First-principles data

NbZrAl4 in F-43m by HSE06 (remark: doubtful: it includes the strain energy of another functional's geometry) → energy of formation -0.48 eV/atom
Mn2Al in P-62m by PBEsol → energy of formation 0.04 eV/atom
Sn2GeTe6 in P-3m1 by LDA → energy of formation -0.09 eV/atom
PdAu2In6 in C2/c by PBEsol → energy of formation -0.33 eV/atom
GaAlAsSb in P3m1 by PBEsol → energy of formation -0.17 eV/atom
NiCu5 in P-3m1 by PBEsol → energy of formation 0.00 eV/atom
Lu5Se4S in I4/mmm by HSE06 → energy of formation -1.78 eV/atom
GaAl5B2N8 in P3m1 by WC (remark: doubtful: it includes the strain energy of another functional's geometry) → energy of formation -1.30 eV/atom